DFT results

Q: What does r2SCAN with half a core hole give for an O atom (neighbours Ga at 1.92 Å (which has 6 O), In at 2.10 Å (6 O), In at 2.12 Å (6 O)) in InGaZnO4 with an amorphous structure (quenched structure 6, no defects, broadening of 1 eV, energy axis shifted so the ZnO peak matches experiment) (remark: not checked against measurements; a learned potential made the glass)?
A: The X-ray absorption cross-section σ at O K-edge peak 1 of 2 is 0.87 Mb and the maximum cross-section σ_max of O K-edge absorption peak 2 of 2 is 1.11 Mb.